DFT results

When CdO in #225 (-2.4% uniaxial deformation along [001], cell otherwise fixed) is calculated with DFT-LDA, the density of electronic states g(E) within roughly 0.2 eV on either side of the Fermi level is 0.155 states/eV per atom, the mean Fermi speed is 2.331 10⁵ m/s, the energy difference ΔE with respect to the unstrained lattice is 6.471 meV per atom and the axial stress under uniaxial loading (tensile positive) is -7.187 GPa.

We ran HSE on TaNbMn in Imma and found that its density of electronic states g(E) within roughly 0.2 eV on either side of the Fermi level is 0.647 states/eV per atom, its near-E_F spin polarization is 36.26 % and its maximum atom-resolved spin moment is 3.471 μ_B.